Calculated properties

[r2SCAN] InGaZnO4 (amorphous, low density, 5.24 g/cm³), O atom (bonded to 1 In, 2 Ga and 1 Zn; 3.30 Å from the defect) at an O vacancy (charge +2; the missing O was bonded to 2 In and 2 Zn; nearest metals In at 2.4 Å, Zn at 2.4 Å, Zn at 2.5 Å, In at 2.7 Å and Ga at 3.4 Å) (remark: such values missed their lab check; a learned potential made the glass): ¹⁷O quadrupolar coupling constant C_Q = 3.00 MHz, η_Q = 0.28